Compound  Space group  Functional  Mean atomic volume [Å3/atom]
Li31MnO8SeCl15  Pm  r2SCAN  13
KGdCuWO₆  #4  r2SCAN  13
RhPd3Si2  Pn-3m  r2SCAN  15
Dy6Ni16Si7  Fm-3m  PBEsol  13
Ba₂MoO₃F₄  #9  r2SCAN  16
MnAl₇F₂₄  #2  r2SCAN0  11
Rb₁₂Zn₁₇SnS₂₄  #5  r2SCAN  25
HgGaIO₆  #163  r2SCAN+rVV10  12
Y₂Zr₄O₁₁  #8  r2SCAN  12
Cs9K3B24O40Br4  R3m  PBE0  15
SrPtC₄  #191  r2SCAN  15
BaLa₂₇As₂₆  #221  r2SCAN+rVV10  26
Ca5Cu2Ga2As4S2  P63mc  r2SCAN+rVV10  22
TiNb₂WMoTc₂  #62  r2SCAN  16
Ta₄Co₃Au₂  #139  r2SCAN  15
Mg13InTe7Se7  R3  HSEsol  30